Simulation summary

| Formula | Case | Theory | Result |
|---|---|---|---|
| GaN (gallium nitride) | Ni interstitial defect (Ni_i), in the q = 0 charge state | r2SCAN | avg. Bader charge (2 N sites, 1.9 Å from defect center) -1.54 e; q_Bader(Ga) for one atom 2.1 Å from the defect center 1.35 e; q_Bader(N) for one atom 2.3 Å from the defect center -1.60 e; avg. Bader charge (2 Ga sites, 2.3 Å from defect center) 1.57 e; avg. Bader charge (2 Ga sites, 2.5 Å from defect center) 1.59 e; q_Bader(Ga) for one atom 2.8 Å from the defect center 1.60 e |
| beta-silicon nitride | P–Hf defect pair (P_Si–Hf_Si), in the q = -1 charge state | r2SCAN | avg. Bader charge (2 N sites, 3.3 Å from defect center) -2.12 e; q_Bader(N) for one atom 3.4 Å from the defect center -2.31 e; avg. Bader charge (2 Si sites, 3.6 Å from defect center) 3.07 e; q_Bader(N) for one atom 3.7 Å from the defect center -2.17 e; q_Bader(N) for one atom 4.0 Å from the defect center -2.32 e; avg. Bader charge (2 N sites, 4.3 Å from defect center) -2.32 e |
| AlN (aluminum nitride) | Ge–B defect pair (Ge_Al–B_Al), charge +1, atom: N with 1 B at 1.78 Å, 1 Ge at 1.91 Å and 2 Al at 1.96 Å, 1.8 Å from the defect | r2SCAN | N Bader charge q (ground state) -2.04 e; change in N Bader charge relative to the perfect crystal 0.37 e |